DFT results

When As1 K7 S1 Te1 in P6_3mc is calculated with r2SCAN+rVV10, the calculated electronic band gap is 0.71 eV.